Computed values

B2 ThTe by r²SCAN -> shear modulus 54 GPa, Young's modulus 135 GPa
SrMg$_{2}$H$_{6}$ (P4/mmm) by r²SCAN -> shear modulus 26 GPa, Young's modulus 65 GPa
Co2MnSi (Imm2) by r²SCAN -> shear modulus 95 GPa, Young's modulus 240 GPa
Nb$_{2}$PdSe$_{6}$ (C2/m) by r²SCAN -> shear modulus 16 GPa, Young's modulus 42 GPa
Sr$_{2}$Ni$_{3}$Si$_{2}$ (Pmma) by r²SCAN -> shear modulus 38 GPa, Young's modulus 98 GPa
NaGe$_{3}$P$_{3}$ (Pmc2$_{1}$) by r²SCAN -> shear modulus 20 GPa, Young's modulus 50 GPa
TiNbB$_{2}$ (Amm2) by r²SCAN -> shear modulus 198 GPa, Young's modulus 468 GPa
Ba$_{2}$MnTeO$_{6}$ (Fm-3m) by r²SCAN -> shear modulus 69 GPa, Young's modulus 175 GPa
hexagonal GeSb$_{4}$Te$_{7}$ by r2SCAN+rVV10 -> shear modulus 23 GPa, Young's modulus 56 GPa
K$_{2}$B$_{12}$H$_{12}$ (Fm-3) by r²SCAN -> shear modulus 6 GPa, Young's modulus 15 GPa
ordered AlSb$_{0.5}$P$_{0.5}$ (I-42d) by r²SCAN -> shear modulus 41 GPa, Young's modulus 103 GPa
BaIn2P2 (P21/m) by r2SCAN+rVV10 -> shear modulus 30 GPa, Young's modulus 73.2 GPa